Q: What does r2SCAN-D4/SMD//B3LYP-D4 give for OH⁻ attack on a Sn(OH)₃-OSn(OH)₃ cluster representing SnO₂ with Sn–O bond rupture in aqueous medium (no further explicit waters, etchant at 1 mol/L, hydrolysis) (remark: this method missed its lab check; includes the metal's uptake of water; the metal may hold too few waters; with so few waters the separated reactants lie too high, so the etchant seems too reactive; forms with a further bridge, which can be much lower, were left out)?
A: The relative Gibbs energy of the pre-reactive complex (25 °C, separated reactants as zero) is -132.5 kJ mol⁻¹, the activation free energy ΔG‡ for breaking the Sn-O bond at 25 °C (referenced to infinitely separated reactants) is -36.5 kJ mol⁻¹ and the Gibbs free energy change from the separated reactants to the product complex at 25 °C is -50.7 kJ mol⁻¹.

Q: What does r2SCAN-D4/SMD//B3LYP-D4 give for the aqueous cleavage of the Si-N bond of SiH2(NH2)-NHSiH3 (a cluster model of hydrogen-rich nitride or polysilazane) by F⁻ (1 M etchant, 3 more waters treated explicitly, associative channel) (remark: this method missed its lab check)?
A: The relative Gibbs energy of the pre-reactive complex (25 °C, separated reactants as zero) is 19.0 kJ mol⁻¹, the G_rel of the 1st TS (forming Si–F bond, 25 °C, zero at separated reactants) is 42.4 kJ mol⁻¹, the relative Gibbs energy of intermediate 1 (adduct, 25 °C, separated reactants = 0) is 25.6 kJ mol⁻¹, the ΔG‡(TS2, H transfer) measured from the separated reactants at 25 °C is 34.3 kJ mol⁻¹, the Gibbs energy ΔG of the 2nd intermediate (addition complex) relative to the infinitely separated reactants at 25 °C is 20.2 kJ mol⁻¹ and the ΔG(isolated reactants → TS3) at 25 °C with the Si-O bond forming in TS3 is 59.1 kJ mol⁻¹.

Q: What does PBE0-D3(BJ)/SMD//B3LYP-D4 give for H₃PO₄ attack on a GeH₂(SiH₃)-SiH₃ cluster representing SiGe with Ge–Si bond rupture in aqueous medium (3 additional explicit water molecules, 1 M etchant, direct pathway without adduct formation) (remark: this method missed its lab check)?
A: The relative Gibbs energy of the pre-reactive complex (25 °C, separated reactants as zero) is 29.5 kJ mol⁻¹, the relative Gibbs energy of the TS at 25 °C (Ge-O formation, Ge-Si cleavage and 3 H transfers, separated reactants = 0) is 179.5 kJ mol⁻¹ and the Gibbs free energy change from the separated reactants to the product complex at 25 °C is 28.9 kJ mol⁻¹.

Q: What does r2SCAN-D4/SMD//B3LYP-D4 give for the aqueous oxidation of the Si-H bond of Si(SiH3)2F-H (a cluster model of silicon) by H2O2 (3 further explicit waters, etchant at 1 mol/L, multistep oxidation) (remark: this method missed its lab check)?
A: The relative Gibbs energy of the pre-reactive complex (25 °C, separated reactants as zero) is 22.0 kJ mol⁻¹, the Gibbs energy of the addition intermediate at 25 °C measured from the isolated reactants is 31.8 kJ mol⁻¹, the Gibbs energy at 25 °C of the 2nd TS (forming bond H–O, breaking bonds Si–H and O–O) minus that of the separated reactants is 62.1 kJ mol⁻¹ and the Gibbs free energy change from the separated reactants to the product complex at 25 °C is -419.5 kJ mol⁻¹.

Q: What does r2SCAN-D4/SMD//B3LYP-D4 give for the cleavage of the Hf-O bond in HfF₃-OSi(OH)₃ (a model cluster for Hf silicate) by aqueous HCl (with 3 extra waters treated explicitly, 1 mol L⁻¹ preassembled etchant, metal first coordinates the incoming group) (remark: this method missed its lab check; includes the metal's uptake of water; the metal may hold too few waters; forms with a further bridge, which can be much lower, were left out)?
A: The relative Gibbs energy of the pre-reactive complex (25 °C, separated reactants as zero) is -59.7 kJ mol⁻¹, the G_rel of the 1st TS (forming Hf–Cl bond, 25 °C, zero at separated reactants) is -30.8 kJ mol⁻¹, the ΔG of the intermediate vs. separated reactants (bond intact, new ligand other than H2O on the metal, 25 °C) is -66.1 kJ mol⁻¹, the relative free energy of TS2 at 25 °C (Hf-O cleavage, separated reactants taken as zero) is -45.7 kJ mol⁻¹ and the Gibbs free energy change from the separated reactants to the product complex at 25 °C is -67.2 kJ mol⁻¹.

Q: What does PBE0-D3(BJ)/SMD//B3LYP-D4 give for the aqueous cleavage of the Ga-N bond of [Ga(OH)3-NH2]⁻ (a cluster model of GaN in an alkali) by acid hydrolysis with H3O⁺ (with 3 extra water molecules treated explicitly, 1 mol L⁻¹ etchant, via hydrolysis) (remark: this method missed its lab check; includes the metal's uptake of water; the metal may hold too few waters)?
A: The relative Gibbs energy of the pre-reactive complex (25 °C, separated reactants as zero) is -101.9 kJ mol⁻¹, the activation free energy ΔG‡ for breaking the Ga-N bond at 25 °C (referenced to infinitely separated reactants) is -60.1 kJ mol⁻¹ and the Gibbs free energy change from the separated reactants to the product complex at 25 °C is -98.3 kJ mol⁻¹.

Q: What does LC-ωPBE-D3(BJ)/SMD//B3LYP-D4 give for the cleavage of the Si–Br bond in the SiH₂(SiH₃)–Br cluster model of halogen-etched silicon by OH⁻ in aqueous solution (3 additional explicit water molecules, 1 M etchant, direct pathway without adduct formation) (remark: this method missed its lab check)?
A: The relative Gibbs energy of the pre-reactive complex (25 °C, separated reactants as zero) is 32.4 kJ mol⁻¹ and the Gibbs free energy change from the separated reactants to the product complex at 25 °C is -91.5 kJ mol⁻¹.

Task: estimate the ωB97M-V/C-PCM//B3LYP-D4 result for the aqueous cleavage of the Sb-O bond of Sb(OH)2-OSb(OH)2 (a cluster model of the native oxide of a III-V compound of Sb) by H2O2 (keeping its O-O bond) (1 M etchant, 3 more waters treated explicitly, associative channel) (remark: this method missed its lab check).
Answer: relative Gibbs energy of the pre-reactive complex (25 °C, separated reactants as zero) 21.8 kJ mol⁻¹, ΔG_TS1 vs. isolated reactants (Sb–O bond making plus 2 H transfers, T = 25 °C) 73.3 kJ mol⁻¹, Gibbs energy of the addition intermediate at 25 °C measured from the isolated reactants 26.5 kJ mol⁻¹ and Gibbs free energy change from the separated reactants to the product complex at 25 °C 38.8 kJ mol⁻¹

Task: estimate the ωB97M-V/SMD//B3LYP-D4 result for the aqueous cleavage of the Ti-N bond of Ti(OOH)(OH)2-NHTi(OH)3 (a cluster model of titanium nitride in peroxide) by HF with H3O⁺ (with 3 extra waters treated explicitly, 1 mol L⁻¹ preassembled etchant, metal first coordinates the incoming group) (remark: this method missed its lab check; includes the metal's uptake of water; the metal may hold too few waters; forms with a further bridge, which can be much lower, were left out).
Answer: relative Gibbs energy of the pre-reactive complex (25 °C, separated reactants as zero) -10.9 kJ mol⁻¹, Gibbs free energy of the first transition state (Ti-F bond formation and H transfer) relative to the separated reactants at 25 °C -1.9 kJ mol⁻¹, ΔG of the intermediate vs. separated reactants (bond intact, new ligand other than H2O on the metal, 25 °C) -57.2 kJ mol⁻¹ and Gibbs free energy change from the separated reactants to the product complex at 25 °C -92.2 kJ mol⁻¹

Task: estimate the r2SCAN-D4/SMD//B3LYP-D4 result for the aqueous cleavage of the Ge-O bond of GeF3-OSiH3 (a cluster model of SiGe's oxide) by acid hydrolysis with H3O⁺ (3 further explicit waters, etchant at 1 mol/L) (remark: this method missed its lab check).
Answer: relative Gibbs energy of the pre-reactive complex (25 °C, separated reactants as zero) 39.4 kJ mol⁻¹ and Gibbs free energy change from the separated reactants to the product complex at 25 °C -11.6 kJ mol⁻¹

Q: What does ωB97M-V/SMD//B3LYP-D4 give for silicon oxidation by aqueous H₂SO₅ in the cluster approximation (Si-Si bond of Si(SiH₃)(OH)₂-SiH₃) (one-step oxidation mechanism, with 3 additional explicit waters, etchant as a preformed complex at 1 M) (remark: this method missed its lab check)?
A: The relative Gibbs energy of the pre-reactive complex (25 °C, separated reactants as zero) is 18.5 kJ mol⁻¹, the Gibbs energy of the transition state relative to the separated reactants (2 Si-O bonds form, Si-Si breaks, O-O breaks and H transfer, 25 °C) is 125.7 kJ/mol and the Gibbs free energy change from the separated reactants to the product complex at 25 °C is -539.8 kJ mol⁻¹.

Q: What does PBE0-D3(BJ)/SMD//B3LYP-D4 give for the breaking of a residual Si–Cl bond in SiO₂ (modeled as a Si(OSiH₃)₃-Cl cluster) by HF₂⁻ in water (1 M etchant, 3 more waters treated explicitly, associative channel) (remark: this method missed its lab check)?
A: The relative Gibbs energy of the pre-reactive complex (25 °C, separated reactants as zero) is 41.0 kJ mol⁻¹, the G_rel of the 1st TS (forming Si–F bond, 25 °C, zero at separated reactants) is 51.0 kJ mol⁻¹, the Gibbs energy of the addition intermediate at 25 °C measured from the isolated reactants is 19.1 kJ mol⁻¹, the relative free energy of TS2 at 25 °C (Si-Cl cleavage, separated reactants taken as zero) is 27.2 kJ mol⁻¹ and the Gibbs free energy change from the separated reactants to the product complex at 25 °C is -36.0 kJ mol⁻¹.

Task: estimate the LC-ωPBE-D3(BJ)/SMD//B3LYP-D4 result for the aqueous cleavage of the Si-O bond of Si(OSiH3)2F-OSiH3 (a cluster model of SiO2) by acid hydrolysis with H3O⁺ (3 further explicit waters, etchant at 1 mol/L, associative path) (remark: this method missed its lab check; probably too high, as the hydronium must stay beside the bond).
Answer: relative Gibbs energy of the pre-reactive complex (25 °C, separated reactants as zero) 37.2 kJ mol⁻¹, G_rel of the 1st TS (forming Si–O bond, 25 °C, zero at separated reactants) 79.1 kJ mol⁻¹, Gibbs energy of the addition intermediate at 25 °C measured from the isolated reactants 75.8 kJ mol⁻¹, relative Gibbs energy of TS2 at 25 °C (Si-O cleavage and 2 H transfers, separated reactants set to zero) 102.6 kJ mol⁻¹ and Gibbs free energy change from the separated reactants to the product complex at 25 °C 53.1 kJ mol⁻¹

Task: estimate the PBE0-D3(BJ)/SMD//B3LYP-D4 result for the Si(SiH₃)₂(OH)-GeH₃ + HO₂⁻ reaction in aqueous solution (Si–Ge bond oxidation, SiGe cluster model) (with 3 extra water molecules treated explicitly, 1 mol L⁻¹ etchant, oxidation via a multistep mechanism) (remark: this method missed its lab check).
Answer: relative Gibbs energy of the pre-reactive complex (25 °C, separated reactants as zero) 23.9 kJ mol⁻¹, Gibbs energy of the addition intermediate at 25 °C measured from the isolated reactants 0.6 kJ mol⁻¹, Gibbs free energy of TS2 (Ge–O bond formation, Si–Ge and O–O bond cleavage, H transfer) relative to the separated reactants at 25 °C 11.9 kJ mol⁻¹ and Gibbs free energy change from the separated reactants to the product complex at 25 °C -428.4 kJ mol⁻¹

Q: What does PBE0-D3(BJ)/SMD//B3LYP-D4 give for the wet-etch step in which aqueous OH⁻ breaks the Si-Ge bond of Si(OSiH₃)₂(GeH₃)-GeH₃ (cluster model for SiGe with native oxide on top) (1 M etchant, 3 more waters treated explicitly, associative channel) (remark: this method missed its lab check)?
A: The relative Gibbs energy of the pre-reactive complex (25 °C, separated reactants as zero) is 37.2 kJ mol⁻¹, the Gibbs free energy of the first transition state (Si-O bond formation and H transfer) relative to the separated reactants at 25 °C is 41.7 kJ mol⁻¹, the relative Gibbs energy of intermediate 1 (adduct, 25 °C, separated reactants = 0) is 2.7 kJ mol⁻¹, the relative Gibbs energy ΔG of INT2 (bond cleaved, incoming group bound to the central atom, 25 °C, separated reactants as zero) is -28.9 kJ mol⁻¹, the relative Gibbs energy of the third transition state (hydrogen transfer, 25 °C, separated reactants = 0) is -24.1 kJ mol⁻¹ and the Gibbs free energy change from the separated reactants to the product complex at 25 °C is -99.9 kJ mol⁻¹.

Task: estimate the DLPNO-CCSD(T)/CBS//B3LYP-D4 plus ωB97M-V/SMD solvation result for Si–Si cleavage in SiH₃-SiH₃ (Si cluster model, etching species: HF, solvent: water) (1 M etchant, 3 more waters treated explicitly, associative channel) (remark: this method missed its lab check).
Answer: relative Gibbs energy of the pre-reactive complex (25 °C, separated reactants as zero) 30.6 kJ mol⁻¹, Gibbs energy of the addition intermediate at 25 °C measured from the isolated reactants 100.0 kJ mol⁻¹, free energy of the second transition state (Si–Si bond breaking, 2 hydrogen transfers) with respect to the isolated reactants at 25 °C 124.0 kJ mol⁻¹ and Gibbs free energy change from the separated reactants to the product complex at 25 °C -58.0 kJ mol⁻¹

Q: What does ωB97M-V/SMD//B3LYP-D4 give for H₂SO₄ attack on a Si(OSiH₃)₃-OH cluster representing SiO₂ with Si–O bond rupture in aqueous medium (with 3 extra water molecules treated explicitly, 1 mol L⁻¹ preassembled etchant, via an associative pathway) (remark: this method missed its lab check)?
A: The relative Gibbs energy of the pre-reactive complex (25 °C, separated reactants as zero) is 23.5 kJ mol⁻¹, the Gibbs free energy of the first transition state (Si-O bond formation and H transfer) relative to the separated reactants at 25 °C is 73.6 kJ mol⁻¹, the Gibbs energy of the addition intermediate at 25 °C measured from the isolated reactants is 64.6 kJ mol⁻¹, the G(TS2) − G(separated reactants) for Si–O bond breaking with H transfer at 25 °C is 66.3 kJ mol⁻¹ and the Gibbs free energy change from the separated reactants to the product complex at 25 °C is 19.3 kJ mol⁻¹.

Task: estimate the PBE0-D3(BJ)/SMD//B3LYP-D4 result for the aqueous cleavage of the Si-N bond of Si(OH)2-NH in the ring Si(OH)2NH(SiH2NH)2 (a cluster model of silicon nitride) by OH⁻ (3 further explicit waters, etchant at 1 mol/L, associative path) (remark: this method missed its lab check).
Answer: relative Gibbs energy of the pre-reactive complex (25 °C, separated reactants as zero) -2.2 kJ mol⁻¹, G_rel of the 1st TS (forming Si–O bond, 25 °C, zero at separated reactants) 50.9 kJ mol⁻¹, Gibbs energy of the addition intermediate at 25 °C measured from the isolated reactants 37.5 kJ mol⁻¹, relative Gibbs energy of TS2 at 25 °C (Si-N cleavage and 2 H transfers, separated reactants set to zero) 51.8 kJ mol⁻¹ and Gibbs free energy change from the separated reactants to the product complex at 25 °C -46.1 kJ mol⁻¹

Q: What does PBE0-D3(BJ)/SMD//B3LYP-D4 give for the reaction of Si(OH)₂F-OH with H₃PO₄ in water that breaks the Si-O bond (1 M etchant, 3 more waters treated explicitly, associative channel) (remark: this method missed its lab check)?
A: The relative Gibbs energy of the pre-reactive complex (25 °C, separated reactants as zero) is 7.0 kJ mol⁻¹, the G_rel of the 1st TS (forming Si–O bond, 25 °C, zero at separated reactants) is 35.9 kJ mol⁻¹, the relative Gibbs energy of intermediate 1 (adduct, 25 °C, separated reactants = 0) is 21.7 kJ mol⁻¹, the Gibbs energy ΔG of the 2nd intermediate (addition complex) relative to the infinitely separated reactants at 25 °C is 33.4 kJ mol⁻¹, the Gibbs free energy of TS3 (Si-O bond cleavage) relative to the separated reactants at 25 °C is 42.4 kJ mol⁻¹ and the Gibbs free energy change from the separated reactants to the product complex at 25 °C is 7.0 kJ mol⁻¹.

Q: What does ωB97M-V/SMD//B3LYP-D4 give for the aqueous cleavage of the Si-O bond of Si(OH)3-OAl(OH)3⁻ (a cluster model of a silicate of Al) by F⁻ (3 further explicit waters, etchant at 1 mol/L, associative path) (remark: this method missed its lab check; continuum solvation is poor at so high a charge; includes the metal's uptake of water; the metal may hold too few waters; forms with a further bridge, which can be much lower, were left out)?
A: The relative Gibbs energy of the pre-reactive complex (25 °C, separated reactants as zero) is 18.8 kJ mol⁻¹, the G_rel of the 1st TS (forming Si–F bond, 25 °C, zero at separated reactants) is 61.7 kJ mol⁻¹, the Gibbs energy of the addition intermediate at 25 °C measured from the isolated reactants is 58.1 kJ mol⁻¹, the relative Gibbs energy of TS2 at 25 °C (Si-O cleavage and 2 H transfers, separated reactants set to zero) is 99.9 kJ mol⁻¹ and the Gibbs free energy change from the separated reactants to the product complex at 25 °C is 57.0 kJ mol⁻¹.

Q: What does PBE0-D3(BJ)/SMD//B3LYP-D4 give for acid hydrolysis of the Si–O bond in the SiO₂ cluster model Si(OSiH₃)₃-OH by aqueous H₃O⁺ (1 M etchant, 3 more waters treated explicitly, associative channel) (remark: this method missed its lab check; probably too high, as the hydronium must stay beside the bond)?
A: The relative Gibbs energy of the pre-reactive complex (25 °C, separated reactants as zero) is 31.5 kJ mol⁻¹, the Gibbs energy of the addition intermediate at 25 °C measured from the isolated reactants is 74.9 kJ mol⁻¹, the relative free energy of TS2 at 25 °C (Si-O cleavage, separated reactants taken as zero) is 81.4 kJ mol⁻¹ and the Gibbs free energy change from the separated reactants to the product complex at 25 °C is 32.8 kJ mol⁻¹.

Q: What does ωB97M-V/C-PCM//B3LYP-D4 give for acid hydrolysis of the Ta–O bond in the Ta₂O₅ cluster model TaO(OH)₂-OTaO(OH)₂ by aqueous H₃O⁺ (1 further explicit water, etchant at 1 mol/L, hydrolysis) (remark: this method missed its lab check; includes the metal's uptake of water; the metal may hold too few waters; with so few waters the separated reactants lie too high, so the etchant seems too reactive; forms with a further bridge, which can be much lower, were left out)?
A: The relative Gibbs energy of the pre-reactive complex (25 °C, separated reactants as zero) is -99.3 kJ mol⁻¹ and the Gibbs free energy change from the separated reactants to the product complex at 25 °C is 19.9 kJ mol⁻¹.

Q: What does ωB97M-V/C-PCM//B3LYP-D4 give for the aqueous hydrolysis of the Si-N bond of Si(NHSiH₃)₃-NH₂ (Si3N4 cluster model) assisted by F⁻ (1 M etchant, 3 more waters treated explicitly, associative channel) (remark: this method missed its lab check)?
A: The relative Gibbs energy of the pre-reactive complex (25 °C, separated reactants as zero) is 32.4 kJ mol⁻¹, the G_rel of the 1st TS (forming Si–O bond, 25 °C, zero at separated reactants) is 109.1 kJ mol⁻¹, the Gibbs energy of the addition intermediate at 25 °C measured from the isolated reactants is 14.3 kJ mol⁻¹ and the Gibbs free energy change from the separated reactants to the product complex at 25 °C is -23.7 kJ mol⁻¹.

Task: estimate the PBE0-D3(BJ)/SMD//B3LYP-D4 result for H₃PO₄-mediated Si–O bond hydrolysis in Si(OSiH₃)₂F–OSiH₃ (SiO₂ cluster model) in water (1 M etchant, 3 more waters treated explicitly, associative channel) (remark: this method missed its lab check).
Answer: relative Gibbs energy of the pre-reactive complex (25 °C, separated reactants as zero) 29.3 kJ mol⁻¹, G_rel of the 1st TS (forming Si–O bond, 25 °C, zero at separated reactants) 63.6 kJ mol⁻¹, relative Gibbs energy of intermediate 1 (adduct, 25 °C, separated reactants = 0) 49.3 kJ mol⁻¹, Gibbs energy ΔG of the 2nd intermediate (addition complex) relative to the infinitely separated reactants at 25 °C 59.7 kJ mol⁻¹, relative Gibbs energy of intermediate 3 (adduct, 25 °C, separated reactants = 0) 61.4 kJ mol⁻¹ and Gibbs free energy change from the separated reactants to the product complex at 25 °C 38.6 kJ mol⁻¹